Calculations on HfCuGe (space group I4/mmm) with DFT-PBEsol yield an E_f of -0.57 eV atom⁻¹.